DFT results

r2SCAN predicts that ScMgTi2N in P4/mmm has a scandium 3d density of states at the Fermi energy per eV per scandium atom of 0.46, a titanium 3d density of states at the Fermi energy per eV per titanium atom of 0.75 and a nitrogen 2p density of states at the Fermi energy per eV per nitrogen atom of 0.032.